SrO2 [I4/mmm] by optB88-vdW -> ΔH_f -2.2 eV atom⁻¹ [experimental value: formation enthalpy = -641.42 kJ/mol, or -2.216 eV/atom (298 K)]
Hg2SO4 [P2/c] by optB88-vdW -> ΔH_f -1.0 eV atom⁻¹ [experimental value: formation enthalpy = -741.7 kJ/mol, or -1.098 eV/atom (298 K)]
YbAl2 [Fd-3m] by HSEsol -> ΔH_f -0.4 eV atom⁻¹
rock-salt LaTe by PBE0 -> ΔH_f -1.8 eV atom⁻¹ [experimental value: formation enthalpy = -279.2 kJ/mol (298 K, Knudsen effusion mass spectrometry)]